Computed values

a Pt₁₇Ge₉(013) slab (Amm2) was studied in DFT-r2SCAN, where its surface energy equals 1.3 J/m².

The (100) surface of SbO(SO4)F (P21/c) was studied in r2SCAN+rVV10, where its semilocal electron affinity equals 6.22 eV and its semilocal ionisation energy equals 9.89 eV.

Within DFT-r2SCAN, TlGa11As12 (P3m1) is found to have an electronic permittivity by r2SCAN of 12.60.

NiSi (nickel monosilicide) (Cmcm) was studied in DFT-r2SCAN, where its density equals 6.34 g/cm³, its energy above competing phases equals 184 meV/atom, its cohesive energy equals 4.95 eV/atom and its states at Fermi level equals 0.33 per eV per atom. Experimentally, NiSi (orthorhombic, Pnma) has a density of 5.97 g/cm³ (calculated from X-ray lattice constants).